DFT results

r2SCAN predicts that BeGa2N2 (#156) has a magnetic moment per atom of 0.00 Bohr magnetons per atom. r2SCAN predicts that NaSnB3 (R-3m) has a magnetic moment per atom of 0.00 Bohr magnetons per atom. PBEsol predicts that WPd (#51) has a magnetic moment per atom of 0.00 Bohr magnetons per atom. r2SCAN gives Ca3MoO6 (R-3c) a magnetic moment per atom of 0.00 Bohr magnetons per atom. r2SCAN gives TlNdO3 (#73) (remark: 4f moments left out) a magnetic moment per atom of 0.00 Bohr magnetons per atom. HSE06 gives ordered ZnSe0.25S0.75 (#160) a magnetic moment per atom of 0.00 Bohr magnetons per atom. HSE06 gives Mg2Zn5O7 (#4) a magnetic moment per atom of 0.00 Bohr magnetons per atom. r2SCAN predicts that GaTaF6 (P1) has a magnetic moment per atom of 0.00 Bohr magnetons per atom.